Computed values

compound, symmetry, system, theory, remark, largest on-site spin moment [μB]
YAcNa2S4, "P2/m, No. 10", "P substitutional on S (PS) (next to 2 Ac, 3 Na and 1 Y), site fraction 1/16", r²SCAN, "doubtful: differences from other cells or methods may come from unequal k-meshes, smearings or other settings", 0.594